Calculated properties

| Compound | Symmetry | System | Theory | Result |
|---|---|---|---|---|
| InScN2 | C2 | - | PBE | frequency of the lowest Γ-point optical mode (negative values denote imaginary frequencies) 121.8 1/cm; average high-frequency dielectric constant 9.635 |
| YAlS3 | R32 | - | PBE | calculated direct band gap 1.861 eV |
| Si2GeC | Cm | uniaxial strain ∥ [010]: +2% | LDA | V/N 14.7 Å3/atom |
| Ga2MnTa | Cmmm | - | PET-OMat-S (machine-learned potential) | V/N 15.6 Å3/atom |